DFT results

According to DFT (r2SCAN), InCu$_4$Y (F$\bar{4}$3m) has a volume per atom of 15.4 A^3/atom.

At the PBEsol+DMFT at 600 K with no U on the anions, paramagnetic, at long wavelengths level, V$_2$FeO$_6$ (C2/m) (double counting: following, bands: pbesol, kelvin: 600, wavelength: 633) shows a long-wavelength index of refraction from dynamical mean-field theory of 2.738.

At the DFT (r2SCAN) level, Sc$_3$SiS$_2$ (Immm) shows a r2SCAN electron-phonon resistivity at room temperature in the lowest-resistivity direction, including any SOC correction of 15.45 μΩ·cm.

At the derived from displacements and Berry phases for the dielectric response (r2SCAN) level, FeVSbO6 (P42nm) shows an average frequency ω$_{avg}$ of the polar lattice vibrations of 152 cm^-1.

At the DFT (r2SCAN) level, SnHfO$_4$ (P2/c) shows an enthalpy of formation of -2.81 eV per atom.

According to DFT (r2SCAN), the (010) face of Al$_{23}$B$_{50}$ (P$\bar{1}$) has an electron work function of 4.49 eV.

At the DFT (r2SCAN) level, the (111) face of Cu$_2$LiSi (Fm$\bar{3}$m) shows a specific surface energy of 1.08 J/m^2.

At the r2SCAN+rVV10 level, the (102) face of BeCdSe$_2$ (I$\bar{4}$2d) shows a specific surface energy of 0.55 J/m^2.